Crystal & System & Method & Remark & E$_{b}$ (>0 bound) vs. interstitial F at 8.2 Å in In$_{0.5}$Ga$_{0.5}$As, E$_{F}$ = E$_{VBM}$(In$_{0.5}$Ga$_{0.5}$As) [eV] & Binding energy of F (positive for bound) referenced to the F interstitial 8.2 Å deep in In$_{0.5}$Ga$_{0.5}$As, E$_{F}$ at midgap of In$_{0.5}$Ga$_{0.5}$As [eV] & Dissociation energy to interstitial F 8.2 Å inside the In$_{0.5}$Ga$_{0.5}$As, Fermi level at the bottom of the In$_{0.5}$Ga$_{0.5}$As conduction band [eV] \\
\hline
V_As with F added near the fully strained In$_{0.5}$Ga$_{0.5}$As/InP(001) interface & z = 0.8 Å into In$_{0.5}$Ga$_{0.5}$As, with z = 0 at interface 1 & r2SCAN & one site in one model; its depth differs with its charge; not checked against measurements & 1.87 & 1.87 & 1.87 \\